Computed values

indium monotelluride in P63/mmc, uniaxial strain ∥ [11-20]: +0.75%; r2SCAN+rVV10; lowest q = 0 optical phonon frequency ν_opt (minus sign if imaginary): 15.62 cm⁻¹
CdI2-type hafnium disulfide, (0001) biaxial strain, ε = -3%; PBE; harmonic mean of the directional hole effective masses: 0.325 m₀
CaHgOS in P63mc, (0001) biaxial strain, ε = +0.8%; PBEsol; lowest q = 0 optical phonon frequency ν_opt (minus sign if imaginary): 21.40 cm⁻¹
LuIn2GaO6 in R3; r²SCAN (remark: doubtful: it includes the strain energy of another functional's geometry); E_form: -2.33 eV atom⁻¹
Cr4GaS8 in F-43m; PBE; maximum site-projected spin moment: 2.737 Bohr magnetons
AsNbO4 in P-1; PBEsol; conduction-band effective mass: 1.52 m₀
Sn3GeO8 in I-42m, at a pressure of 15 GPa; PBEsol; (V − V_0)/V_0: -6.686 %
SnGeSi3 in R3m; MACE-MPA-0 (machine-learned potential); E_form: 0.10 eV atom⁻¹